With r2SCAN+rVV10, we obtain for monoclinic TiZr$_2$Se$_3$H$_3$I$_3$ (#8) (remark: doubtful: it includes the strain energy of another functional's geometry) a mixing energy relative to ZrSeHI and TiSeHI in the R3m structure of 10.29 meV per atom.